Simulation summary

With transition-state theory on optB88-vdW//r2SCAN+rVV10, we obtain for bis(cyclopentadienyl)nickel adsorbed on clean TiN(100) surface (cell footprint 1.16 nm², gas pressure set to 10 Pa) (remark: not checked against measurements; the adsorbed molecule has a nearly broken bond) a log10 θeq of the intact molecule at 250 °C, neglecting reactions of 0.0. Calculations on tris(methylcyclopentadienyl)yttrium adsorbed on a full inhibitor layer of (dimethylamino)trimethylsilane (bound by SiMe3(NMe2) + H* → SiC3H9* + C2H7N; 2.8 per nm²) on amorphous SiO2 with 4.1×10¹⁴ OH/cm² (cell footprint 1.45 nm², gas pressure set to 10 Pa) with transition-state theory on HSE06-D3(BJ)//r2SCAN+rVV10 (remark: not checked against measurements; one patch of a glass that a learned potential made; the slab has a lower form; with estimated vibrations) yield a log10 θeq of the intact molecule at 250 °C, neglecting reactions of -7.4. Calculations on bis(ethylbenzene)molybdenum adsorbed on chlorinated (-111) surface of monoclinic HfO2 with terminal and bridging Cl coverages of 2.3 and 6.9 nm⁻², respectively (cell footprint 1.31 nm², gas pressure set to 10 Pa) with transition-state theory on r2SCAN+rVV10 (remark: not checked against measurements; an electron probably moves on adsorption; includes the strain of a crowded layer) yield a log10 θeq of the intact molecule at 250 °C, neglecting reactions of -6.0. With transition-state theory on optB88-vdW//r2SCAN+rVV10, we obtain for (cyclopentadienyl)tris(dimethylamido)zirconium adsorbed on a full inhibitor layer of butanethiol (bound by BuSH → C4H9S* + ½ H2; 6.1 per nm²), less one molecule per cell, on clean W(110) surface (cell footprint 1.48 nm², gas pressure set to 10 Pa) (remark: not checked against measurements; the reference layer relaxed to a lower form; with estimated vibrations) a log10 θeq of the intact molecule at 250 °C, neglecting reactions of -7.9.